Calculated properties

| Compound | Symmetry | Theory | Bulk modulus K [GPa] |
|---|---|---|---|
| CrReO4 | C2/m | r2SCAN+U | 247 |